Calculated properties

grain-boundary In in fcc Cu (Σ19 symmetric tilt, (331) plane, [1-10] axis), one solute per 1.11 nm² of GB, occupying the most loosely packed Cu site / r²SCAN (remark: this method missed its lab check) / segregation energy from a substitutional site in bulk Cu (negative if bound): -0.42 eV